Simulation summary

We ran r2SCAN+rVV10//rev-vdW-DF2 on gaseous KC3H9OSi in the saturated vapor over solid K4(OSiMe3)4 (molecular crystal, space group F-43c, 2 formula units per primitive cell) (remark: the same calculation in rev-vdW-DF2 missed its lab check on differences between like compounds; melting and decomposition are ignored) and found that its vapor mole fraction y<sub>i</sub> at P<sub>sat</sub> = 1 Torr is 9.9e-07.

We ran rev-vdW-DF2 on gaseous MnC8H28N2Si4 in the saturated vapor over solid Mn2(C4H14NSi2)4 (C4H14NSi2 has SMILES C[SiH](C)[N-][SiH](C)C) (molecular crystal, space group P-1, Z = 1 in the primitive cell) (remark: this method missed its lab check on differences between like compounds; melting and decomposition are ignored; this method overstates metal-organics' vapor pressures, on average over tenfold; the crystal's bond lengths may be wrong, to judge by measurements; a very soft mode may overstate the entropy and pressure; this functional's sublimation energies depend on the pseudopotentials) and found that its vapor mole fraction y<sub>i</sub> at P<sub>sat</sub> = 1 Torr is 0.19.

When gaseous Mg4(OiPr)4(Me)4 in the saturated vapor over solid Mg4(OiPr)4(Me)4 (molecular crystal, space group P2/c, 2 formula units per primitive cell) is calculated with rev-vdW-DF2 (remark: this method missed its lab check on differences between like compounds; melting and decomposition are ignored; this method overstates metal-organics' vapor pressures, on average over tenfold; this functional's sublimation energies depend on the pseudopotentials), the vapor mole fraction y<sub>i</sub> at P<sub>sat</sub> = 1 Torr is 1.

When gaseous InC6H13O3 in the saturated vapor over solid In2(C4H7O3)2(Me)4 (C4H7O3 has SMILES COC(=O)C(C)[O-]) (molecular crystal, space group P21) is calculated with r2SCAN+rVV10//rev-vdW-DF2 (remark: the same calculation in rev-vdW-DF2 missed its lab check on differences between like compounds; melting and decomposition are ignored), the vapor mole fraction y<sub>i</sub> at P<sub>sat</sub> = 1 Torr is 0.00014.

When gaseous Er2(OtBu)2(C5H5)4 in the saturated vapor over solid Er2(OtBu)2(C5H5)4 (molecular crystal, space group P21/c, 2 formula units per primitive cell) is calculated with PBE0-D4//rev-vdW-DF2 (remark: the same calculation in rev-vdW-DF2 missed its lab check on differences between like compounds; melting and decomposition are ignored; this method overstates metal-organics' vapor pressures, on average over tenfold; a very soft mode may overstate the entropy and pressure), the vapor mole fraction y<sub>i</sub> at P<sub>sat</sub> = 1 Torr is 0.42.

When gaseous ZnC7H14O in the saturated vapor over solid Zn4(C5H9O)4(Et)4 (C5H9O has SMILES [O-]CC1CCC1) (molecular crystal, space group I41/a, 2 formula units per primitive cell) is calculated with r2SCAN-D4//rev-vdW-DF2 (remark: the same calculation in rev-vdW-DF2 missed its lab check on differences between like compounds; melting and decomposition are ignored; this method overstates metal-organics' vapor pressures, on average over tenfold), the vapor mole fraction y<sub>i</sub> at P<sub>sat</sub> = 1 Torr is 0.00014.

We ran r2SCAN+rVV10//rev-vdW-DF2 on gaseous Pt2(CO)2Cl4 in the saturated vapor over solid Pt2(CO)2Cl4 (molecular crystal, space group P42/m, 2 formula units per primitive cell) (remark: the same calculation in rev-vdW-DF2 missed its lab check on differences between like compounds; melting and decomposition are ignored) and found that its vapor mole fraction y<sub>i</sub> at P<sub>sat</sub> = 1 Torr is 1.